Computed values

the reaction CH3CH* → CH2CH* + H* on Ru(0001) / harmonic transition-state theory on rev-vdW-DF2 (remark: this method missed its lab check on barriers) / log10 of the forward rate coefficient in s⁻¹ at 200 °C: 10.3 / log10 of the forward rate coefficient in s⁻¹ at 300 °C: 10.7 / log10 of the forward rate coefficient in s⁻¹ at 400 °C: 11.0 / common logarithm of the rate constant of the back reaction in s⁻¹ per site, at 300 °C and unit coverages: 7.6
BH2I(a) → BHI(a) + H(a) on the Mo(321) facet / harmonic transition-state theory on RPBE//rev-vdW-DF2 / log10 of the forward rate coefficient in s⁻¹ at 200 °C: 7.2 / log10 of the forward rate coefficient in s⁻¹ at 300 °C: 8.3 / log10 of the forward rate coefficient in s⁻¹ at 400 °C: 9.0 / common logarithm of the rate constant of the back reaction in s⁻¹ per site, at 300 °C and unit coverages: 8.2 / log10 of the probability of reaction per surface impingement from the gas at 300 °C: 0.0